DFT results

Ti(OiPr)4 adsorbed on bare NiSi(010), in the setting Pnma, whose b is the shortest axis, intact molecule, surface coverage 0.44 nm^-2 by rev-vdW-DF2 (remark: partly dissociated, with a bond stretched by over 18%; the thin slab distorts; the surface is metastable, as it has a lower form) => shortest bond from adsorbate Ti to surface Si 2.64 Å
TiI2(ads) on TiSi(210) (Si-term., b < c < a) by rev-vdW-DF2 => shortest bond from adsorbate Ti to surface Si 2.44 Å, shortest bond from adsorbate Ti to surface Ti 2.87 Å, shortest bond from adsorbate I to surface Ti 2.90 Å, longest Ti-I bond length within the adsorbate 2.68 Å
Ti(N(CH3)2)2Cp adsorbed on Si-terminated C49-TiSi2(021) (axes a < c < b) by rev-vdW-DF2 (remark: some starts fell apart, so it may be short-lived) => shortest bond from adsorbate Ti to surface Si 2.70 Å, shortest bond from adsorbate Ti to surface Ti 2.98 Å, shortest bond from adsorbate N to surface Si 1.85 Å, longest Ti-N bond length within the adsorbate 2.46 Å, longest C-N bond length within the adsorbate 1.49 Å, longest Ti-C bond length within the adsorbate 2.40 Å